First-principles data

With rev-vdW-DF2, we obtain for the reaction Si2H6* → 2 SiH3* on Si-terminated tetragonal MoSi2(112) precovered with 16.9 Si per nm² (lateral cell area: 1.24 nm²) (remark: this method missed its lab check on clean surfaces' barriers; the layer has a lower arrangement that the search missed; the surface itself rearranges; counts from the reactant's rearranged layer) a transition-state energy relative to the gas-phase reactant of 0.38 eV and an E$_{TS}$(covered) − E$_{TS}$(clean), both relative to the gas phase of 0.20 eV.

With rev-vdW-DF2, we obtain for the elementary step CHCC(O)CCHCHC* + * → CCHCHCC(C)O* + CH* on Ir(111) a r‡(C–C), breaking bond of 1.92 angstrom, a TS imaginary mode frequency with a frozen slab (absolute value) of 571 cm^-1, a q$_{ads}$(TS), net Bader charge of -1.01 e and a ΔZPE‡ (forward) of -0.09 eV.

Calculations on a free-standing (110) film of 8 cation layers cut from polar orthorhombic (Pca21) Hf0.5Zr0.5O2 (polar axis c, Hf and Zr in alternate planes, with 5 H2O taken up on each face per 37 Å² cell) with LDA on r2SCAN+rVV10 geometries (remark: not checked against measurements; some molecules are loosely bound and turn easily; sensitive to the arrangement of H) yield an absolute vacuum-level difference between the two surfaces of 0.00 eV.

With harmonic transition-state theory on RPBE//rev-vdW-DF2, we obtain for the reaction Hf(N(CH3)2)4(NH)* → Hf(N(CH3)2)4* + NH* on Hf/N-terminated HfN(100) (remark: the program warned about an electronic state) a log10 of the forward rate coefficient in s⁻¹ at 200 °C of -7.2, a log10 of the forward rate coefficient in s⁻¹ at 300 °C of -3.7, a log10 of the forward rate coefficient in s⁻¹ at 400 °C of -1.1 and a log10 of the reverse rate coefficient in s⁻¹ per surface site at 300 °C, for unit coverages of the reacting species of 8.5.

With RPBE ΔSCF on r2SCAN+rVV10 geometries, we obtain for a C atom (bonded to H and 2 C, and to Ti of the surface; one of 2 alike) of intact adsorbed thiophene on clean (001) face of TiSi$_2$ in the C54 structure (areal coverage of 0.64 per square nanometer) (remark: not checked against measurements; the thin slab distorts; the surface is metastable, as it has a lower form) a core-level C 1s binding-energy shift (relative to C bonded to H and 2 C in gaseous thiophene, after adding the adsorbate-free surface's work function) of -2.42 eV.

With CCSD(T)//ωB97X-D3(BJ), we obtain for gaseous SiH2FCl (name: chlorofluorosilane) (remark: not checked against measurements; the ion is at best metastable) a vertical electron detachment energy of the anion of 2.22 eV.

Calculations on the reaction AlCpI* → Al(Cp)* + I* on Al/Ni-terminated NiAl(110) with harmonic transition-state theory on rev-vdW-DF2 (remark: this method missed its lab check on barriers; no saddle was found on the path) yield a log10 of the forward rate coefficient in s⁻¹ at 200 °C of 13.0, a log10 of the forward rate coefficient in s⁻¹ at 300 °C of 13.0, a log10 of the forward rate coefficient in s⁻¹ at 400 °C of 13.1 and a log10 of the reverse rate coefficient in s⁻¹ per surface site at 300 °C, for unit coverages of the reacting species of 8.8.

Calculations on B2H6 adsorbed on bare InP(110) (coverage 0.68 per nm², intact) with RPBE-D3//r2SCAN+rVV10 (remark: the same calculation in r2SCAN+rVV10 missed its lab check) yield an adsorption energy, negative when adsorption is favourable of -0.27 eV.

Calculations on the product complex of the gas-phase oxygen transfer RhCl(CO) + N2O → RhOCl(CO) + N2 (on the triplet surface) with ωB97M-V//ωB97X-D3(BJ) (remark: not checked against measurements) yield a ΔH_298 with respect to the isolated reactants of -163.7 kJ mol⁻¹.

Calculations on the reaction iPr-amd* + O* → CH3CH(CH3)NC(CH3)NC(CH3)CH3* + OH* on Cu(111) (iPr-amd: N,N'-diisopropylacetamidinate) with r2SCAN+rVV10//rev-vdW-DF2 (remark: not checked against measurements) yield a reaction energy for separately adsorbed reactants and products of -0.01 eV.

With r2SCAN, we obtain for Mo (Im$\bar{3}$m) (under uniaxial tension along [221], all other stress components relaxed) a [1$\bar{1}$0] lateral strain at a longitudinal tensile strain of 1% of -0.4 %, a [1$\bar{1}$0] lateral strain at a longitudinal tensile strain of 2.5% of -1.0 %, a [1$\bar{1}$0] lateral strain at a longitudinal tensile strain of 5% of -1.8 %, a [1$\bar{1}$0] lateral strain at a longitudinal tensile strain of 7.5% of -2.4 %, a [1$\bar{1}$0] lateral strain at a longitudinal tensile strain of 10% of -3.1 % and a [1$\bar{1}$0] lateral strain at a longitudinal tensile strain of 12.5% of -3.7 %.

With r2SCAN+rVV10, we obtain for one Ag atom on suspended single-layer 1H-MoS$_2$ with two vertically aligned S vacancies, one per face (in its adsorbed configuration) an Ag Bader charge of 0.18 e, a m$_{Hirshfeld}$(Ag) of 0.02 μB, a total spin moment of the cell of 1 μB and a nearest-neighbour Ag–Mo distance of 2.79 angstrom.